| formula | case | method | remark | result |
|---|---|---|---|---|
| gaseous InH(NEtMe) | name: (ethylmethylamido)hydridoindium | G0W0@ωB97X-D3(BJ)//ωB97X-D3(BJ) | not checked against measurements | binding energy of occupied level 1, counted from the highest, with levels of like energy grouped 7.6 eV; binding energy of occupied level 2, counted from the highest, with levels of like energy grouped 8.0 eV; binding energy of occupied level 3, counted from the highest, with levels of like energy grouped 10.2 eV; binding energy of occupied level 4, counted from the highest, with levels of like energy grouped 10.8 eV; binding energy of occupied level 5, counted from the highest, with levels of like energy grouped 12.4 eV; binding energy of occupied level 6, counted from the highest, with levels of like energy grouped 12.5 eV |
| gaseous ZrCl4(PMe3) | name: tetrachloro(trimethylphosphine)zirconium | G0W0@ωB97X-D3(BJ)//ωB97X-D3(BJ) | not checked against measurements | binding energy of occupied level 1, counted from the highest, with levels of like energy grouped 9.7 eV; binding energy of occupied level 2, counted from the highest, with levels of like energy grouped 11.0 eV; binding energy of occupied level 3, counted from the highest, with levels of like energy grouped 11.5 eV; binding energy of occupied level 4, counted from the highest, with levels of like energy grouped 12.0 eV; binding energy of occupied level 5, counted from the highest, with levels of like energy grouped 12.3 eV; binding energy of occupied level 6, counted from the highest, with levels of like energy grouped 12.6 eV |
| gaseous MgI(OH) | name: hydroxoiodomagnesium | G0W0@ωB97X-D3(BJ)//ωB97X-D3(BJ) | - | binding energy of occupied level 1, counted from the highest, with levels of like energy grouped 9.9 eV |
| gaseous Zn(NMe2)2 | name: bis(dimethylamido)zinc | G0W0@ωB97X-D3(BJ)//ωB97X-D3(BJ) | - | binding energy of occupied level 1, counted from the highest, with levels of like energy grouped 7.9 eV |
| gaseous SiBrI3 | name: bromotriiodosilane | G0W0@ωB97X-D3(BJ)//ωB97X-D3(BJ) | - | binding energy of occupied level 1, counted from the highest, with levels of like energy grouped 9.7 eV; binding energy of occupied level 2, counted from the highest, with levels of like energy grouped 9.9 eV; binding energy of occupied level 3, counted from the highest, with levels of like energy grouped 10.6 eV; binding energy of occupied level 4, counted from the highest, with levels of like energy grouped 11.3 eV; binding energy of occupied level 5, counted from the highest, with levels of like energy grouped 13.0 eV; binding energy of occupied level 6, counted from the highest, with levels of like energy grouped 13.3 eV |
| gaseous RuH(CO)4 | name: tetracarbonylhydridoruthenium | G0W0@ωB97X-D3(BJ)//ωB97X-D3(BJ) | not checked against measurements | binding energy of occupied level 1, counted from the highest, with levels of like energy grouped 7.6 eV; binding energy of occupied level 2, counted from the highest, with levels of like energy grouped 9.8 eV; binding energy of occupied level 3, counted from the highest, with levels of like energy grouped 10.1 eV; binding energy of occupied level 4, counted from the highest, with levels of like energy grouped 10.4 eV; binding energy of occupied level 5, counted from the highest, with levels of like energy grouped 11.0 eV; binding energy of occupied level 6, counted from the highest, with levels of like energy grouped 14.7 eV |
| gaseous Ru(CO)3(tBu-dad) | name: tricarbonyl(1,4-di-tert-butyl-1,4-diazabutadiene)ruthenium | G0W0@ωB97X-D3(BJ)//ωB97X-D3(BJ) | not checked against measurements | binding energy of occupied level 1, counted from the highest, with levels of like energy grouped 6.2 eV; binding energy of occupied level 2, counted from the highest, with levels of like energy grouped 8.3 eV; binding energy of occupied level 3, counted from the highest, with levels of like energy grouped 8.8 eV; binding energy of occupied level 4, counted from the highest, with levels of like energy grouped 9.1 eV; binding energy of occupied level 5, counted from the highest, with levels of like energy grouped 9.9 eV; binding energy of occupied level 6, counted from the highest, with levels of like energy grouped 11.1 eV |
| gaseous MoMeF5 | name: pentafluoro(methyl)molybdenum | G0W0@ωB97X-D3(BJ)//ωB97X-D3(BJ) | not checked against measurements | binding energy of occupied level 1, counted from the highest, with levels of like energy grouped 12.0 eV; binding energy of occupied level 2, counted from the highest, with levels of like energy grouped 14.3 eV; binding energy of occupied level 3, counted from the highest, with levels of like energy grouped 14.4 eV; binding energy of occupied level 4, counted from the highest, with levels of like energy grouped 14.7 eV; binding energy of occupied level 5, counted from the highest, with levels of like energy grouped 15.2 eV; binding energy of occupied level 6, counted from the highest, with levels of like energy grouped 15.6 eV |
| gaseous IrF3(OH) | name: trifluoro(hydroxo)iridium | G0W0@ωB97X-D3(BJ)//ωB97X-D3(BJ) | not checked against measurements | binding energy of occupied level 1, counted from the highest, with levels of like energy grouped 11.6 eV; binding energy of occupied level 2, counted from the highest, with levels of like energy grouped 11.8 eV; binding energy of occupied level 3, counted from the highest, with levels of like energy grouped 12.2 eV; binding energy of occupied level 4, counted from the highest, with levels of like energy grouped 12.6 eV; binding energy of occupied level 5, counted from the highest, with levels of like energy grouped 12.7 eV; binding energy of occupied level 6, counted from the highest, with levels of like energy grouped 13.2 eV |
| gaseous CuCl(py) | name: chloro(pyridine)copper | G0W0@ωB97X-D3(BJ)//ωB97X-D3(BJ) | not checked against measurements | binding energy of occupied level 1, counted from the highest, with levels of like energy grouped 8.5 eV; binding energy of occupied level 2, counted from the highest, with levels of like energy grouped 8.7 eV; binding energy of occupied level 3, counted from the highest, with levels of like energy grouped 9.5 eV; binding energy of occupied level 4, counted from the highest, with levels of like energy grouped 10.1 eV; binding energy of occupied level 5, counted from the highest, with levels of like energy grouped 10.2 eV; binding energy of occupied level 6, counted from the highest, with levels of like energy grouped 10.7 eV |
| gaseous CoF3 | name: cobalt trifluoride | G0W0@ωB97X-D3(BJ)//ωB97X-D3(BJ) | not checked against measurements | binding energy of occupied level 1, counted from the highest, with levels of like energy grouped 13.8 eV; binding energy of occupied level 2, counted from the highest, with levels of like energy grouped 14.1 eV; binding energy of occupied level 3, counted from the highest, with levels of like energy grouped 14.6 eV; binding energy of occupied level 4, counted from the highest, with levels of like energy grouped 15.1 eV; binding energy of occupied level 5, counted from the highest, with levels of like energy grouped 15.1 eV; binding energy of occupied level 6, counted from the highest, with levels of like energy grouped 15.4 eV |
| gaseous Si(vinyl) | name: vinylsilicon | G0W0@ωB97X-D3(BJ)//ωB97X-D3(BJ) | not checked against measurements | binding energy of occupied level 1, counted from the highest, with levels of like energy grouped 7.1 eV; binding energy of occupied level 2, counted from the highest, with levels of like energy grouped 9.8 eV; binding energy of occupied level 3, counted from the highest, with levels of like energy grouped 10.1 eV; binding energy of occupied level 4, counted from the highest, with levels of like energy grouped 10.4 eV; binding energy of occupied level 5, counted from the highest, with levels of like energy grouped 10.9 eV; binding energy of occupied level 6, counted from the highest, with levels of like energy grouped 13.4 eV |